ordered Zr<sub>0.5</sub>Ti<sub>1.5</sub>N in Imma, #74 was studied in r²SCAN, where its lowest zone-centre optic mode frequency (negative when imaginary) equals 68.77 cm-1.